First-principles data

According to r²SCAN, Y2VAsO8 in I-4m2, No. 119 (remark: doubtful: two programs disagree under PBEsol) has an average distance between As and its 4 nearest neighbours of 1.696 Å.
At the PBEsol level, MgBeGe2As3P in P1, No. 1 shows an average distance between As and its 4 nearest neighbours of 2.429 Å.
According to r²SCAN, AuAsO4 in C2/c, No. 15 has an average distance between As and its 4 nearest neighbours of 1.702 Å.
At the HSE06 level, MgCdSi2Sb2As2 in C2, No. 5 shows an average distance between As and its 4 nearest neighbours of 2.535 Å and an average distance between Sb and its 4 nearest neighbours of 2.671 Å.
According to HSE06, CsKMg2SbAs in Imm2, No. 44 has an average distance between As and its 4 nearest neighbours of 2.727 Å.
According to r²SCAN, InGa2AlSb2As2 in Amm2, No. 38 has an average distance between As and its 4 nearest neighbours of 2.550 Å.
According to HSE06, ZnGePAs in Cc, No. 9 has an average distance between As and its 4 nearest neighbours of 2.450 Å.
According to r²SCAN, In3AsN2 in Cmc21, No. 36 has an average distance between As and its 4 nearest neighbours of 2.627 Å.